r2SCAN run on Ti₂Pb₂BaO₇ (Imm2, no. 44) finished: heat of formation = -2.65 eV per atom
r2SCAN+rVV10 run on α-tin selenide (Pnma, no. 62) finished: weighted surface energy of the Wulff shape = 0.35 J m⁻², area fraction of the dominant facet family in the Wulff shape = 33 %, flatness of the equilibrium crystal shape = 1.17, elongation of the equilibrium crystal habit = 1.3, Wulff crystal sphericity = 0.89, energy of formation for a particle 5 nanometres in size = -0.398 eV per atom
r2SCAN run on Mg₁₁As₄Se₅ (I4̄m2, no. 119), gap: HSE06, wavelength: 589, thickness: 500 finished: calculated Kane energy E_P of the lowest direct interband transition = 0.02 eV
r2SCAN+rVV10, against HSE06's band edges run on PbSe2O5 (P21/c), As on Se's site finished: donor ionization energy = 3.07 eV, acceptor level above the VBM = 1.41 eV, depth of the deepest CTL from the closest band edge = 1.41 eV
r2SCAN run on NiCo₂Li (Immm, no. 71) finished: modulus of rigidity = 49 GPa, modulus of elasticity = 128 GPa
r2SCAN run on LiBaSr6Zn2Ti2N9 (P4/nmm) finished: heat of formation = -0.98 eV per atom
r2SCAN+rVV10 run on AcSr₄AsSe₄ (301̄) (P2₁/m, no. 11) finished: γ_surf = 0.56 J m⁻²
r2SCAN run on ThCeN₂ (R3̄m, no. 166) (remark: the magnetic order is undecided) finished: maximum local moment m_max = 0.66 Bohr magnetons, magnetisation μ_0M = 0.14 T, modulus of the electron spin polarization P(E_F) = 35 %, energy of the lowest non-ferromagnetic order relative to the ferromagnetic state = 2 meV per magnetic atom